Simulation summary

| crystal | symmetry | functional | remark | highest zone-center phonon [cm⁻¹] |
|---|---|---|---|---|
| zirconium tribromide | P63/mcm, No. 193 | r2SCAN+rVV10 | has imaginary modes; without LO-TO splitting | 241 |
| CuSr2Cl6 | P21/c, No. 14 | r2SCAN+rVV10 | without LO-TO splitting | 304 |
| HoOCl | P4/nmm | r2SCAN | without LO-TO splitting | 544 |
| MgCuAgF6 | P-31c, No. 163 | r2SCAN | without LO-TO splitting | 473 |
| Pd3MnO8 | R-3m, No. 166 | r2SCAN | without LO-TO splitting | 609 |
| TaPtMgO6 | P42nm, No. 102 | r2SCAN | without LO-TO splitting | 817 |
| ilmenite silver antimonate | R-3, No. 148 | r2SCAN | has imaginary modes; without LO-TO splitting | 648 |
| AuMgBiTe3 | P21/m, No. 11 | r2SCAN+rVV10 | has imaginary modes; without LO-TO splitting | 263 |
| monocalcium aluminate | P21, No. 4 | r2SCAN | without LO-TO splitting | 895 |
| Mn(CO3)(SO4) | P21/m | r2SCAN+U+rVV10 | has imaginary modes; without LO-TO splitting | 1766 |
| Fe2MgCu3O8 | R-3m, No. 166 | r2SCAN+U | without LO-TO splitting | 662 |
| RuHfCa2O6 | P21/c, No. 14 | r2SCAN | has imaginary modes; without LO-TO splitting | 784 |
| MgZnSe2 | P3m1 | r2SCAN+rVV10 | without LO-TO splitting | 299 |
| Nb3SBr7 | P3m1 | r2SCAN+rVV10 | without LO-TO splitting | 437 |
| Bi4PbTe7 | P-3m1, No. 164 | r2SCAN+rVV10 | without LO-TO splitting | 144 |
| VBa2Se4 | P21/m, No. 11 | r2SCAN+U+rVV10 | without LO-TO splitting | 372 |